{"formula": "tetragonal ordered Hf0.5Ti0.5O2", "sg": "I-4m2", "experiment": "Hf0.5Ti0.5O2 (orthorhombic, Pbcn): optical gap = 3.42 eV (nanostructure, nanocrystalline sputtered film, allowed indirect transition, optical transmission)", "xc": "HSE06 hybrid DFT", "computed band-gap energy [eV]": 3.7}